Q: What does a learned potential, quasi-harmonic to first order, on a structure that the potential relaxed and DFT didn't give for Zn3Cu (No. 62)?
A: The direction-averaged linear CTE at room temperature (MLIP) is 21.4 ppm/K, the mean Grüneisen constant at room temperature using a machine-learned force field is 2.12, the thermal pressure coefficient αK_T at room temperature (MLIP) is 6.19 MPa/K, the linear thermal expansion coefficient along the a axis at room temperature from a machine-learning potential is 23.7 ppm/K, the coefficient of thermal expansion in the b direction at room temperature calculated with a machine learning interatomic potential is 18.3 ppm/K and the coefficient of linear thermal expansion parallel to c at room temperature (machine learning force field) is 22.2 ppm/K.

Q: What does DFT-r2SCAN give for RbBi2F7 (Cmm2)?
A: The total magnetic moment per atom is 0.00 μB per atom.

Task: estimate the r²SCAN+rVV10 result for Y2O4 (No. 12).
Answer: crystal density 5.26 g cm⁻³, formation energy with respect to competing phases -16 meV/atom and energy of cohesion 6.64 eV per atom

Q: What does DFT-r2SCAN give for AgTlS (No. 62)?
A: The largest principal effective mass of holes is 3.87 m_e, the splitting between the top two valence bands at the VBM is 0.13 eV, the closest approach in energy of the next band to the lowest conduction band in the vicinity of the CBM is 0.52 eV and the minimum energy spacing between the highest and second-highest valence bands near the band edge is 0.06 eV.

Task: estimate the r²SCAN, with a core hole result for AlTm2Ge3 (No. 62).
Answer: mean Al 2p3/2 BE (with core hole) 73.09 eV and span of 2p3/2 XPS binding energies over all aluminum sites 0.00 eV

Q: What does PBEsol with the coupling to phonons give for IrSrSi (No. 198)?
A: The Sommerfeld constant γ is 16.98 mJ/(mol K²).

Task: estimate the r²SCAN+rVV10 result for Pb2Rb2O3 (No. 199).
Answer: pressure coefficient of the mean refractive index 32.54 10⁻³ per GPa, largest stress-optical coefficient 49.2 per TPa, maximum acousto-optic figure of merit M_2 for longitudinal waves 79.86 10⁻¹⁵ s³/kg and maximum n⁷p²/(ρv) for Brillouin scattering 713.8 10⁻⁹ m² s/kg

Q: What does rev-vdW-DF2 give for IBr (Cmcm)?
A: The formation energy is -0.06 eV per atom.
In experiments on IBr (Cmc21), the formation enthalpy is -10.5 kJ/mol (298 K).